{"compound": "Fe₁₃Ge₃", "space_group": "Pm-3m", "system": "-0.75% [110] uniaxial strain", "method": "hybrid DFT (HSE06)", "computed band gap [eV]": 0.00}
{"compound": "Ba₂MgO₆S", "space_group": "Fm-3m", "method": "GW (G0W0@PBE)", "computed band gap [eV]": 3.46}
{"compound": "AsS", "space_group": "C2/c", "system": "pressure: 3 GPa", "lab value": "AsS (realgar, P21/c) at ambient pressure: optical gap = 2.4 eV (photoconductivity)", "method": "HSE06+D3(BJ)", "computed band gap [eV]": 1.93}
{"compound": "AlNbO₄", "space_group": "Cmcm", "method": "sX-LDA", "computed band gap [eV]": 5.13}
{"compound": "ordered In₀.₂₅Al₀.₇₅Sb₀.₂₅As₀.₇₅", "space_group": "P3m1", "system": "biaxially strained by -2% in the (0001) plane", "method": "TM", "computed band gap [eV]": 0.77}
{"compound": "Cd₂InNaSe₄", "space_group": "I-42m", "method": "GW (G0W0@PBE)", "computed band gap [eV]": 1.90}
{"compound": "AgCaPt₄", "space_group": "F-43m", "method": "DFT (PBEsol)", "computed band gap [eV]": 0.00}
{"compound": "Al2PAs", "space_group": "R-3m", "system": "on the lattice of Ga2PAs", "method": "sX-LDA", "computed band gap [eV]": 0.55}
{"compound": "Cr₂Re₃", "space_group": "P4/mmm", "method": "DFT (r2SCAN)", "computed band gap [eV]": 0.00}
{"compound": "TaS2", "space_group": "Pa-3", "method": "HSE06+D3(BJ)", "computed band gap [eV]": 0.00}
{"compound": "RuScTa", "space_group": "Pmmm", "method": "DFT (PBEsol)", "computed band gap [eV]": 0.00}
{"compound": "C3H6MoN2O6", "space_group": "P21/m", "system": "at 4.5 GPa", "method": "evGW0@r2SCAN", "computed band gap [eV]": 5.45}
{"compound": "AlCuHg₂Te₄", "space_group": "Pmn2₁", "system": "-3% [100] uniaxial strain", "method": "PBEsol0", "computed band gap [eV]": 1.41}
{"compound": "Se", "space_group": "C222₁", "system": "+1% [100] uniaxial strain", "lab value": "unstrained Se (phase not stated): band gap = 1.86 eV (single crystal, indirect)", "method": "evGW0@r2SCAN", "computed band gap [eV]": 1.82}
{"compound": "NaAs3O4I2", "space_group": "Amm2", "system": "at 2 GPa", "method": "M06", "computed band gap [eV]": 1.86}
{"compound": "AlLuTe₄Zn", "space_group": "I-4", "method": "AM05", "computed band gap [eV]": 1.72}